Calculated properties

Calculations on Ca2MgNi3As4 (P-4m2) with r²SCAN yield a spectral reflectance R(λ) at 450 nm of 35 %, a spectral reflectance R(λ) at 550 nm of 27 %, a spectral reflectance R(λ) at 633 nm of 31 % and a spectral reflectance R(λ) at 650 nm of 36 %.
With r²SCAN, we obtain for SrPdSn2Si (I4mm) a worst-axis resistivity scaling figure of merit ρ0 × λ of 22.1 ×10⁻¹⁶ Ω m².
With r²SCAN, we obtain for titanium tellurite (Ia-3, cubic) a CBM effective mass of 2.30 m_0.
Calculations on Hf₂Ir₃Al (P6₃/mmc, hexagonal) with r²SCAN yield a CIELAB lightness L* of 78, an a* of 4, a b* of 1 and a CIE 1976 a,b chroma of 4.